DFT results

r²SCAN+rVV10 gives the magnesium palladium bromide MgPdBr6 (No. 148) a computed direct band gap of 0.71 eV.
r²SCAN+U gives the cobalt manganese fluoride Co2MnF6 (No. 8) a computed direct band gap of 3.41 eV.
HSE06 predicts that BaMgSe2 (R-3m) has a computed direct band gap of 2.96 eV.
HSE06 predicts that K3SbS4 (potassium thioantimonate) (No. 217) has a computed direct band gap of 3.61 eV and a mass density of 2.55 g/cm³.